Computed values

PET-MAD-S 1.6 (machine-learned potential) predicts that Cd1 Mg4 Te5 (#156) has a volume of 34.1 Å³ per atom.
DFT (PBEsol) gives Li2FeO4 (Cmcm) (remark: not the ground state) a volume of 10.5 Å³ per atom.
BEEF-vdW predicts that PbSnCdSe3 (I4mm) has a volume of 28.4 Å³ per atom.
PET-OMat-S (machine-learned potential) predicts that Au1 Ga2 Ta1 (#123) has a volume of 16.6 Å³ per atom.
DFT (PBEsol) predicts that Pb3V2O7 (I4/mmm) (remark: doubtful) has a volume of 12.5 Å³ per atom.
HSE06 hybrid DFT predicts that TaPt5 (C2/m) has a volume of 15.4 Å³ per atom.
r2SCAN meta-GGA gives Au1 Bi2 Pd1 (#164) (pressure: 2 GPa) a volume of 23.7 Å³ per atom.
DFT (PBEsol) gives Hf1 Nb2 P1 (#63) ((001) biaxial strain, ε = +3%) a volume of 17.6 Å³ per atom.